DFT results

At the HSE level, a thin film exposing the (100) face of BaPRuZn (film thickness ~8 Å, plane indexed on the ordered lattice, Ni replacing the outermost Ru atoms) shows a calculated E_gap of 0.00 eV. At the GGA-PBEsol level, the (10-10) face of Co3Zn (R-3m) (5.1 Å thin film) shows a calculated E_gap of 0.00 eV. At the HISS level, IrCu7 (Pmmm) shows a calculated E_gap of 0.00 eV. At the HSE level, BaSrHfS4 (I4mm) shows a calculated E_gap of 1.50 eV. At the HSE03 level, Au2S4SnSr (I222) shows a calculated E_gap of 1.66 eV. According to GGA-PBEsol, AsBi2La4Te (P2/m) has a calculated E_gap of 0.00 eV. At the HSEsol level, Ag2Cl3Cs3I2 (I4/mmm) shows a calculated E_gap of 2.13 eV. At the HSE level, the (100) face of Cd5OS4 (I-4m2) (6.1 Å thin film) (remark: doubtful: the cells may differ in a second way, such as a distortion that only some of them made, so their differences needn't come from the stated change) shows a calculated E_gap of 1.96 eV. At the HSE level, the (001) face of As3Ru (P-1) (11.6 Å thin film) shows a calculated E_gap of 0.00 eV. At the HSE level, the (100) face of AlLaZn (C2/m) (7.6 Å thin film) shows a calculated E_gap of 0.00 eV. According to BEEF-vdW, the (110) surface of CrTiZrN3 (I4mm) (8.7 Å film) has a calculated E_gap of 0.00 eV. According to HSE, Bi3Sb3Te8 (C2/m) has a calculated E_gap of 0.00 eV. At the HSE level, the (101) face of Ir5MgMo4 (P4/mmm) (11.0 Å thin film) shows a calculated E_gap of 0.00 eV. At the r²SCAN level, Sn6B3O9Br2Cl (R3) shows a calculated E_gap of 2.92 eV. At the r²SCAN+D4 level, the (010) face of Cd4SeTe4Zn (Cm) (8.9 Å thin film) shows a calculated E_gap of 1.88 eV. At the HISS level, the (110) face of MgRh2W (P4/mmm) (8.1 Å thin film) shows a calculated E_gap of 0.00 eV. According to HSE, the (100) face of Mo8TaW2 (C2/m) (11.2 Å thin film) has a calculated E_gap of 0.00 eV. At the HSE06@PBE level, the (010) face of Rh2O3(II)-type indium oxide (8.3 Å thin film) shows a calculated E_gap of 1.65 eV. When bulk In2O3 (Ia-3) is measured, the band gap is 2.8 eV (indirect). According to GGA-PBEsol, the (001) face of Au3In (Pmmn) (5.1 Å thin film) has a calculated E_gap of 0.00 eV. According to HISS, ordered MnAl2.5Ga0.5 (Cmmm) has a calculated E_gap of 0.00 eV. According to HSE, RhRuTiZn (F-43m) has a calculated E_gap of 0.00 eV. According to HISS, the (100) face of ordered Ga0.6Al0.4P (C2) (12.9 Å thin film) has a calculated E_gap of 2.13 eV. According to HSE, Br6CsI3Rb2 (C2/m) has a calculated E_gap of 2.98 eV. According to HSE, the (100) face of As4Ga4InSb (Imm2) (4.1 Å thin film) has a calculated E_gap of 1.64 eV.